Calculated properties

Formula & Symmetry & Theory & Remark & Highest-frequency Γ mode without LO–TO splitting [cm-1] \\
\hline
AuBiPb & F-43m, no. 216 & MACE-MPA-0 (machine-learned potential) & without LO-TO splitting & 78 \\